First-principles data

Task: estimate the DFT (PBEsol) result for a film, in (100) orientation, of NbNi8 (thickness ≈ 11 Å, indexed as {110} in the underlying cubic cell, Co substituted for the outermost Ni).
Answer: mean NN distance 2.425 Å, out-of-plane distance between the outermost atoms 9.913 Å and substituent–host NN distance in the slab 2.319 Å

Q: What does PET-OMat-S (machine-learned potential) give for the (11-20) surface of CrZrCN (space group R3m) (6.3 Å film) (remark: not the ground state)?
A: The surface energy γ is 2.2 J m⁻².

Task: estimate the DFT (LDA) result for B4TaV(11-20) (space group P6/mmm) (9.1 Å thick film) (remark: doubtful: it includes the strain energy of another functional's geometry).
Answer: surface energy γ 3.3 J m⁻²

Task: estimate the hybrid DFT (HSE06) result for Au4Ta (space group I4/mmm).
Answer: theoretical E_gap 0.0 eV